Computed values

formula	space group	functional	volume [Å³/atom]
WNbTaHf2C5	Cm	r²SCAN	11.4